First-principles data

Crystal  Case  Method  Remark  Effective coordination number (ECoN) of cation layer 7 from the positive polar face  Effective coordination number (ECoN) of cation layer 8 from the positive polar face
free-standing Hf$_{0.5}$Zr$_{0.5}$O$_2$ slab (parent phase: polar orthorhombic Pca21, orientation: (101), cation layers: 8)  polar axis c, Hf and Zr in alternate planes, at -3% biaxial strain, bare, faces named by its polarization as cut  r²SCAN+rVV10  not checked against measurements; the film left that phase as it relaxed, and what it became depends on the search  6.2  4.7